Computed values

MnP-type PdSi (Pnma), dilute Ga solute by r²SCAN => enthalpy of solution of Ga substituting for Si -0.46 eV, E_sol(Ga_Si) at the solubility limit -0.18 eV, relaxation volume of Ga on the Si site 1.0 Å^3, E_b(Ga_Si–vacancy) -0.07 eV